DFT results

Calculations on Ac2ZnMnO6 (C2/m, #12) with r²SCAN+U yield a Bader volume averaged over Zn sites of 7.9 Å3, a Bader volume averaged over Mn sites of 6.5 Å3, a Bader volume averaged over Ac sites of 19.7 Å3 and a Bader volume averaged over O sites of 11.6 Å3.
With r²SCAN+rVV10, we obtain for KTc2Cl11 (P-1, #2) a Bader volume averaged over K sites of 20.5 Å3, a Bader volume averaged over Tc sites of 11.8 Å3 and a Bader volume averaged over Cl sites of 27.1 Å3.
Calculations on MnRh4ZnGa2 (P4/mmm, #123) with r2SCAN yield a Bader volume averaged over Mn sites of 9.9 Å3, a Bader volume averaged over Rh sites of 16.4 Å3, a Bader volume averaged over Zn sites of 10.3 Å3 and a Bader volume averaged over Ga sites of 11.1 Å3.
With r2SCAN, we obtain for Fe3Ir (Pmmn) a Bader volume averaged over Fe sites of 10.6 Å3 and a Bader volume averaged over Ir sites of 18.4 Å3.
With r2SCAN, we obtain for AgGaGe2O6 (C2/c, #15) a Bader volume averaged over Ag sites of 19.2 Å3, a Bader volume averaged over Ga sites of 9.1 Å3, a Bader volume averaged over Ge sites of 7.9 Å3 and a Bader volume averaged over O sites of 15.9 Å3.
With r2SCAN, we obtain for BaPtGe2 (Cmcm) a Bader volume averaged over Ba sites of 25.4 Å3, a Bader volume averaged over Pt sites of 24.8 Å3 and a Bader volume averaged over Ge sites of 21.7 Å3.
Calculations on Co5Ni3Al18 (Cm, #8) with r2SCAN yield a Bader volume averaged over Co sites of 27.6 Å3, a Bader volume averaged over Ni sites of 22.9 Å3 and a Bader volume averaged over Al sites of 8.1 Å3.
With r2SCAN, we obtain for VCoRuAl (F-43m) a Bader volume averaged over V sites of 9.3 Å3, a Bader volume averaged over Co sites of 14.2 Å3, a Bader volume averaged over Ru sites of 21.3 Å3 and a Bader volume averaged over Al sites of 5.4 Å3.
With r²SCAN+rVV10, we obtain for C10H18N2O6Zn2 (P21/c) a Bader volume averaged over N sites of 8.7 Å3, a Bader volume averaged over H sites of 5.3 Å3, a Bader volume averaged over Zn sites of 11.1 Å3, a Bader volume averaged over C sites of 7.0 Å3 and a Bader volume averaged over O sites of 15.9 Å3.
Calculations on Ni2Pd5 (C2/c, #15) with r2SCAN yield a Bader volume averaged over Ni sites of 11.0 Å3 and a Bader volume averaged over Pd sites of 15.2 Å3.
Calculations on (NH4)2MoO4 (C2/m, #12) with r²SCAN+rVV10 yield a Bader volume averaged over N sites of 16.3 Å3, a Bader volume averaged over H sites of 2.5 Å3, a Bader volume averaged over Mo sites of 11.4 Å3 and a Bader volume averaged over O sites of 18.5 Å3.
Calculations on Rb2PdBi2 (Cmcm, #63) with r²SCAN+rVV10 yield a Bader volume averaged over Rb sites of 30.6 Å3, a Bader volume averaged over Pd sites of 25.0 Å3 and a Bader volume averaged over Bi sites of 47.6 Å3.
Calculations on C11H11BrO2 (P-1, #2) with r²SCAN+rVV10 yield a Bader volume averaged over C sites of 9.7 Å3, a Bader volume averaged over H sites of 6.4 Å3, a Bader volume averaged over O sites of 16.0 Å3 and a Bader volume averaged over Br sites of 37.5 Å3.
Calculations on Sc3Ag2Zn9 (Immm, #71) with r2SCAN yield a Bader volume averaged over Sc sites of 12.5 Å3, a Bader volume averaged over Ag sites of 20.2 Å3 and a Bader volume averaged over Zn sites of 17.1 Å3.
Calculations on FeBr2F2 (Cmmm, #65) with r²SCAN+U+rVV10 yield a Bader volume averaged over Fe sites of 8.3 Å3, a Bader volume averaged over Br sites of 31.5 Å3 and a Bader volume averaged over F sites of 14.2 Å3.
With r2SCAN, we obtain for MoCr4Pt (F-43m, #216) a Bader volume averaged over Mo sites of 15.1 Å3, a Bader volume averaged over Cr sites of 10.5 Å3 and a Bader volume averaged over Pt sites of 19.3 Å3.
Calculations on CuAl2S4 (I-42m, #121) with r2SCAN yield a Bader volume averaged over Cu sites of 13.4 Å3, a Bader volume averaged over Al sites of 5.2 Å3 and a Bader volume averaged over S sites of 29.5 Å3.
With r²SCAN+rVV10, we obtain for Ca3Pb5Br16 (Cm, #8) a Bader volume averaged over Ca sites of 13.8 Å3, a Bader volume averaged over Pb sites of 25.3 Å3 and a Bader volume averaged over Br sites of 41.5 Å3.
With r²SCAN+rVV10, we obtain for Eu3Bi2S4F4 (I4/mmm, #139) a Bader volume averaged over Eu sites of 17.5 Å3, a Bader volume averaged over Bi sites of 23.5 Å3, a Bader volume averaged over S sites of 27.1 Å3 and a Bader volume averaged over F sites of 13.5 Å3.
With r2SCAN, we obtain for NiPtZn (C2/m, #12) a Bader volume averaged over Ni sites of 11.0 Å3, a Bader volume averaged over Pt sites of 17.8 Å3 and a Bader volume averaged over Zn sites of 10.3 Å3.
With r2SCAN, we obtain for AgAu3Zn6 (P21/m) a Bader volume averaged over Ag sites of 17.1 Å3, a Bader volume averaged over Au sites of 20.3 Å3 and a Bader volume averaged over Zn sites of 12.6 Å3.
With r²SCAN+rVV10, we obtain for TiTe3 (P21/m) a Bader volume averaged over Ti sites of 11.2 Å3 and a Bader volume averaged over Te sites of 32.6 Å3.
With r2SCAN, we obtain for Li6Sr3Pb5 (Immm) a Bader volume averaged over Li sites of 4.2 Å3, a Bader volume averaged over Sr sites of 22.5 Å3 and a Bader volume averaged over Pb sites of 54.2 Å3.
With r2SCAN, we obtain for Sr4PdPt2 (Cm) a Bader volume averaged over Sr sites of 23.4 Å3, a Bader volume averaged over Pd sites of 40.1 Å3 and a Bader volume averaged over Pt sites of 39.4 Å3.